With scalar-relativistic MP2, we obtain for an isolated neutral Sb–Ba atom pair (lowest electronic state found, relative to the separate atoms) (remark: not checked against measurements) an interaction energy (0.45 Å apart) of 5095.5 eV, an interaction energy (0.5 Å apart) of 3750.0 eV, an interaction energy (0.6 Å apart) of 2076.0 eV, an interaction energy (0.7 Å apart) of 1244.1 eV, an interaction energy (0.8 Å apart) of 793.8 eV and an interaction energy (0.9 Å apart) of 509.2 eV.
With ωB97M-V//ωB97X-D3(BJ), we obtain for the gas-phase dissociation Si(iBu)F3⁺ → Si(iBu)F2⁺ + F (remark: not checked against measurements) a dissociation energy at 0 K of 3.61 eV.
With DD-PBE0 on r²SCAN+rVV10 geometries, we obtain for the perovskite modification of CaZrO3 ((001) film at -1% biaxial strain, space group P21/m) (remark: not checked against measurements) a calculated band gap of 6.09 eV.
Calculations on polar Pca2₁ Hf0.5Zr0.5O2 containing Al on 6.25% of cation sites together with compensating O-site vacancies on 1.56% of O sites (stress-free, one quasi-random Hf15Zr15Al2O63 cell, uniform polarization reversal with the polar and spacer layers swapping roles) with r²SCAN+rVV10 (remark: not checked against measurements) yield a switching barrier of 43.1 meV per formula unit, an energy of the reversed state relative to the start, with the dopants left in place of 24.4 meV per formula unit and a spontaneous polarization (half the charge switched along c) of 43.2 μC/cm².
With r²SCAN with HSE06 band edges, we obtain for B(O) in ferroelectric orthorhombic hafnium dioxide (on the 4a site with 3 Hf + 1 O neighbours at a mean 2.21 Å) (remark: such peaks were too low in GaN) an emission peak if radiative (electron capture at charge +4) of 1.49 eV.
Calculations on C on Si's site at the extrinsic stacking fault on (111) in Si (space group Fd-3m) (charge 0) with r²SCAN (VASP) yield a Bader charge of C (on the site nearest the fault plane) of -2.4 e, a shortest C-Si distance (on the site nearest the fault plane) of 2.010 Å, a displacement of C off its site (on the site nearest the fault plane) of 0.00 Å, a Bader charge of C (far from the fault) of -2.4 e, a shortest C-Si distance (far from the fault) of 2.011 Å and a displacement of C off its site (far from the fault) of 0.00 Å.
Calculations on the reaction Si-O + HBr → Si-Br + H-O of one molecule with one Si-O bond in organosilicate glass (SiCOH) with one methyl group to each Si (modelled as Si22C22O33H66) (lowest found in a search over such bonds) with PBE0-D3(BJ) on r²SCAN+rVV10 geometries (remark: barely checked against measurements; the glass is a bond-switching model; probably about 0.2 eV too low, to judge by coupled cluster on molecules) yield a transition-state energy (relative to the free gas and the empty glass) of 0.72 eV.
With r²SCAN+rVV10, we obtain for H2 adsorbed on a full inhibitor layer of butylphosphonic acid (bound by BuPO3H2 + OH* → PC4H10O3* + H2O; 3.4 per nm²) on OH-terminated amorphous TiO2 (4.1 OH nm⁻²) (1.46 nm² cell) (remark: one patch of a glass that a learned potential made) a change in the cell's dipole moment on adsorption (positive if its positive end points outward) of -0.02 e Å, a zero-point correction to the adsorption energy of 0.04 eV and a harmonic entropy of adsorption (250 °C, 1 bar) of -60 J/(mol K).
Calculations on Sn-substituted perovskite SrTiO3 (7 Sn on Ti sites per 8 formula units) (one quasi-random cell, stress-free, space group P-1, pseudocubic axes a ≤ b ≤ c, single domain at 0 K and fixed strain) with LDA (remark: not checked against measurements; omits the quantum motion that keeps real SrTiO3 non-polar) yield a permittivity between fields of ±1 MV/cm (along a) of 20.8, a polarization induced by 1 MV/cm (along a) of 1.75 μC/cm² and an energy density stored at 1 MV/cm (along a) of 0.88 J/cm³.
Calculations on the band of the Si-O stretch of O bonded to Hf and Si (mixed with the Hf-O stretch of O bonded to Hf and Si; one mode per cell) at the reacting site after the step O-H* + HfBr4 → O-HfBr3* + HBr on α-cristobalite SiO2(101) with 4.9 single silanols per nm² (1.6 nm² cell) with rev-vdW-DF2 (remark: not checked against measurements; the product may have lower forms) yield an infrared intensity (per cell, field normal to the surface) of 390 km/mol.
Calculations on isolated Sb atom on a suspended pristine 1H-MoSe2 monolayer (at the transition state for passing through) with r²SCAN+rVV10 yield a distance from the sheet's mid-plane of 0.02 Å, a Bader charge of Sb of 0.62 e, a Hirshfeld moment of Sb of 0.02 μB, a net spin moment of 1 μB, a shortest Sb-Se distance of 2.50 Å and a shortest Sb-Mo distance of 2.51 Å.
Calculations on Ni substituting for W at the Σ7 (321)[-111] symmetric tilt grain boundary in bcc W (one Ni atom per 0.38 nm² of boundary, pulled along its normal at 0 K with the lateral lattice held, 60-site bicrystal 5.5 Å across at its narrowest with boundaries 13 Å apart) with r2SCAN yield a mean lateral stress (at the highest normal stress, tension positive) of 19.1 GPa and a shear stress on the boundary plane (at the highest normal stress) of 0.0 GPa.
With ωB97M-V//r²SCAN+rVV10, we obtain for atomic F on the unpassivated (001) facet of m-ZrO2 (coverage 0.93 per nm²) (remark: not checked against measurements; the surface is metastable, as it has a lower form; a bond of the surface opens) an adsorption energy (negative if bound) of -3.62 eV and an adsorption energy (against half a free F2 molecule) of -2.80 eV.
With r²SCAN+rVV10, we obtain for V,N-codoped polar orthorhombic ZrO2 (Pca2₁) with V on 12.5% of cation sites and N on 6.25% of anion sites (stress-free, one quasi-random Zr28V4O60N4 cell, single domain, axis 1 the long one and 3 along the polarization as counted from fluorite) (remark: not checked against measurements; the polar phase is strongly distorted; a more distorted form of the stress-free polar phase is lower) an elastic constant C44 of 71 GPa, an elastic constant C55 of 41 GPa and an elastic constant C66 of 82 GPa.
Calculations on gaseous TiCp(OMe)2⁺ (cation of: (cyclopentadienyl)dimethoxotitanium) with ωB97M-V//ωB97X-D3(BJ) yield a ground-state spin multiplicity of 1.
Calculations on wurtzite-structure Ga0.75Sc0.25N with 2.08% of its cation sites occupied by La (stress-free, one quasi-random Ga35Sc12LaN48 cell, lowest unconstrained path found for polarization reversal in 48 formula units) with LDA (remark: not checked against measurements) yield a switching barrier of 94.8 meV per formula unit.